Computed values

We ran ωB97M-V//ωB97X-D3(BJ) on gaseous SnF3(NCMe) (name: (acetonitrile)trifluorotin) (remark: not checked against measurements) and found that its adiabatic electron affinity (optimised anion fragmented but still loosely held together) is 4.28 eV.
When gaseous TiCl2(NHtBu) (name: (tert-butylamido)dichlorotitanium) is calculated with ωB97M-V//ωB97X-D3(BJ) (remark: not checked against measurements), the adiabatic electron affinity EA_ad is 1.33 eV.
When gaseous TeEt2 (name: diethyltellurium) is calculated with ωB97M-V//ωB97X-D3(BJ) (remark: not checked against measurements; the ion is at best metastable), the adiabatic electron affinity (optimised anion fragmented but still loosely held together) is -0.28 eV and the vertical detachment energy of the anion (weakly bound fragments) is 1.80 eV.
When gaseous AsCl(SH) (name: chloro(sulfanyl)arsenic) is calculated with ωB97M-V//ωB97X-D3(BJ) (remark: not checked against measurements), the adiabatic electron affinity EA_ad is 1.83 eV.
When gaseous C7H5O2 (SMILES [O]C(=O)c1ccccc1) is calculated with ωB97M-V//ωB97X-D3(BJ) (remark: not checked against measurements), the adiabatic electron affinity EA_ad is 3.58 eV.
We ran ωB97M-V//ωB97X-D3(BJ) on gaseous TeO (name: tellurium monoxide) and found that its adiabatic electron affinity EA_ad is 1.74 eV.
We ran r2SCAN-D4//ωB97X-D3(BJ) on gaseous S2 (name: disulfur) (remark: this method's mean absolute error is over its lab check's limit) and found that its adiabatic electron affinity EA_ad is 1.52 eV.
When gaseous PMe2(NCO) (name: (isocyanato)dimethylphosphine) is calculated with CCSD(T)//ωB97X-D3(BJ) (remark: not checked against measurements; the ion is at best metastable; a dipole-bound anion wouldn't show in this basis), the adiabatic electron affinity (optimised anion fragmented but still loosely held together) is 0.12 eV.
We ran CCSD(T)//ωB97X-D3(BJ) on gaseous SeHCl (name: chlorohydridoselenium) and found that its adiabatic electron affinity EA_ad is 1.64 eV.
When gaseous ZnMe(OMe) (name: methoxo(methyl)zinc) is calculated with r2SCAN-D4//ωB97X-D3(BJ) (remark: not checked against measurements; the ion is at best metastable), the adiabatic electron affinity EA_ad is -0.04 eV and the vertical detachment energy (VDE) of the anion is 0.77 eV.
When gaseous Si(CF3)Cl2 (name: dichloro(trifluoromethyl)silicon) is calculated with CCSD(T)//ωB97X-D3(BJ), the adiabatic electron affinity EA_ad is 3.09 eV.
We ran PBE0-D3(BJ)//ωB97X-D3(BJ) on gaseous BF2Br (name: bromodifluoroborane) (remark: not checked against measurements; the ion is at best metastable) and found that its adiabatic electron affinity EA_ad is 0.14 eV and its vertical detachment energy (VDE) of the anion is 1.87 eV.
We ran ωB97M-V//ωB97X-D3(BJ) on gaseous HfH(iPr)3 (name: hydridotriisopropylhafnium) (remark: not checked against measurements; the ion is at best metastable) and found that its adiabatic electron affinity EA_ad is -0.14 eV and its vertical detachment energy (VDE) of the anion is 0.48 eV.
When gaseous AsMe2(SMe) (name: (methanethiolato)dimethylarsine) is calculated with PBE0-D3(BJ)//ωB97X-D3(BJ) (remark: not checked against measurements; the ion is at best metastable), the adiabatic electron affinity EA_ad is -0.19 eV and the vertical detachment energy (VDE) of the anion is 1.01 eV.
We ran r2SCAN-D4//ωB97X-D3(BJ) on gaseous HfCpBr2 (name: dibromo(cyclopentadienyl)hafnium) (remark: not checked against measurements; a ground state's spin is unsure) and found that its adiabatic electron affinity EA_ad is 0.75 eV and its vertical detachment energy (VDE) of the anion is 0.89 eV.
We ran PBE0-D3(BJ)//ωB97X-D3(BJ) on gaseous Co(O)H2 (name: dihydridooxocobalt) (remark: not checked against measurements; a species has a lower, rearranged form; a ground state's spin is unsure; the neutral has a lower form) and found that its adiabatic electron affinity EA_ad is 2.59 eV.